Calculated properties

compound; case; method; remark; result
Ru(0001), with a quarter layer of O in hcp hollows (2×2); "surface O atom (bonded to Ru, and to C of the adsorbate; 1.0 Å above the adsorbate-free surface's top heavy atom) beside intact adsorbed 1,3-dimethylimidazol-2-ylidene, coverage 0.99 per nm²"; r2SCAN+rVV10; a bond of the surface opens; "bond distance R(O–Ru) 2.25 angstrom; interatomic distance of the O-C bond (substrate to adsorbate) 1.25 angstrom"
clean Cu(111) surface; "O atom (in O3Ru; bonded to Ru) of the adsorbed product of the step RuO4 → RuO3* + O*, adsorbed at an areal density of 1.14/nm²"; r2SCAN+rVV10; the product may have lower forms; "bond distance R(O–Ru) 1.66 angstrom; perpendicular height above the outermost heavy atom of the adsorbate-free substrate 3.4 angstrom"
amorphous SiO2 with 2.1 OSiMe3 and 2.1 OH per nm²; "O atom (in O4Ru; bonded to Ru; one of 2 alike) of reacted RuO4 (turned into CH3O4Ru (with CH3 from the slab, on Si)), coverage 0.69 per nm²"; r2SCAN+rVV10; "one small patch, and a learned potential made the glass; the surface is metastable, as it has a lower form; other products may be lower"; "bond distance R(O–Ru) 1.68 angstrom; perpendicular height above the outermost heavy atom of the adsorbate-free substrate -0.2 angstrom"
hydroxylated monoclinic ZrO2 (-111) facet with 4.5 μ-OH groups per nm²; "O atom (bonded to Ru, and to Zr of the surface; one of 2 alike) of intact adsorbed RuO4, adsorbed at an areal density of 0.75/nm²"; r2SCAN+rVV10; a bond of the surface opens; "bond distance R(O–Ru) 1.79 angstrom; d(O–Zr_surf) 2.18 angstrom; perpendicular height above the outermost heavy atom of the adsorbate-free substrate 0.8 angstrom"
H-terminated Si(111) (one H per top-layer Si atom); "O atom (bonded to Ru, and to Si of the surface; one of 2 alike) of intact adsorbed RuO4, adsorbed at an areal density of 0.87/nm²"; r2SCAN+rVV10; "at best metastable, as a reacted form is lower; a bond of the surface opens"; "bond distance R(O–Ru) 1.89 angstrom; d(O–Si_surf) 1.71 angstrom; perpendicular height above the outermost heavy atom of the adsorbate-free substrate 1.8 angstrom"
Mo(110), with half a layer of O in threefold hollows (2×1); O atom (bonded to Ru) of intact adsorbed RuO4, coverage 0.89 per nm²; r2SCAN+rVV10; "partly dissociated, with a bond stretched by over 18%; at best metastable, as a reacted form is lower; a bond of the surface opens"; "bond distance R(O–Ru) 1.62 angstrom; perpendicular height above the outermost heavy atom of the adsorbate-free substrate 3.2 angstrom"